{"formula": "NH3* dissociation to NH2* and H* on the Ru(0001) surface with 1.3 preadsorbed EtCp ligands per nm²", "case": "A = 1.59 nm²", "xc": "harmonic transition-state theory on optB88-vdW//rev-vdW-DF2", "remark": "the same calculation in rev-vdW-DF2 missed its lab check on clean surfaces' barriers; any barrier to entering the layer is left out", "log₁₀ of the reaction probability per gas-surface collision at 300 °C, without blocking by the layer": -4.0}
{"formula": "reaction MoCp(CO)2(NO)* → Mo(cyclo[CCHCHCHCH])(CO)2(NO)* + H* on Mo(110) precovered with 1.7 (Cp) per nm²", "case": "A = 1.75 nm²", "xc": "harmonic transition-state theory on r2SCAN+rVV10//rev-vdW-DF2", "remark": "the same calculation in rev-vdW-DF2 missed its lab check on clean surfaces' barriers; the barrier may be too high, as the path starts above the reactants' lowest state; may be too fast, as any rise to the separated fragments isn't counted", "log₁₀ of the reaction probability per gas-surface collision at 300 °C, without blocking by the layer": 0.0}